Computed values

Compound	Symmetry	System	Functional	Remark	Result
LaNiO$_{2}$	P4/mmm	+1.6% axial strain in the [001] direction	optPBE-vdW	-	electronic density of states near the Fermi level (within about 0.2 eV) 0.321 states/eV per atom; Fermi velocity averaged over the Fermi surface 4.653 10⁵ m/s; DOS spin polarization near E$_{F}$ -13.81 %; highest spin magnetic moment among all atomic sites 0.151 μ_B
cesium hexachloroniobate(V)	F$\bar{4}$3m	-	r2SCAN	-	compression modulus 7 GPa
Sc$_{3}$GeN$_{2}$	P6$_{3}$/mmc	at a pressure of 6 GPa	LDA	-	electronic density of states near the Fermi level (within about 0.4 eV) 0.202 states/eV per atom
ordered Nb$_{3}$Al$_{0.5}$In$_{0.5}$	Pm$\bar{3}$	-	PET-MAD-S 1.6 (machine-learned potential)	-	compression modulus 134 GPa
Ir$_{4}$Sb$_{4}$TeS$_{3}$	R3	-	HSE06	-	absorption edge at α = 10 μm⁻¹ 2.438 eV; reflectance R at λ = 589 nm 38.49 %; index of refraction at 589 nm 4.265; extinction coefficient at 589 nm 0.126; index of refraction at 193 nm 2.220; extinction coefficient at 193 nm 2.479
Pd2AuTe6	P-31m	-	HSE06	-	electronic density of states near the Fermi level (within about 0.2 eV) 0.440 states/eV per atom
Mg$_{3}$LaZr$_{2}$	P4/mmm	-	r2SCAN	-	formation energy per atom 0.0 eV per atom
Mn2Al	I4/mmm	-	optPBE-vdW	-	volume per atom 12 A^3/atom
CrV3P4	Pm	-2% biaxial strain in the (001) plane	vdW-DF-cx	doubtful: the average over energy may be far from the value at the Fermi level itself, and can even change the other way	electronic density of states near the Fermi level (within about 0.2 eV) 0.540 states/eV per atom
Pb2Cd2SnS5	I4mm	-0.5% biaxial strain in the (110) plane	PBEsol	-	E$_{strained}$ − E$_{unstrained}$ 0.643 meV per atom; ⟨σ$_{∥}$⟩ (tension positive) -0.754 GPa
CaLuSi$_{2}$	Amm2	-	PET-OMat-S (machine-learned potential)	without LO-TO splitting	ω$_{max}$(Γ) 366 cm^-1
Sc$_{3}$UCo$_{6}$Ge$_{2}$	P3m1	under biaxial strain of +3% in the (0001) plane	HISS	-	calculated bandgap 0.0 eV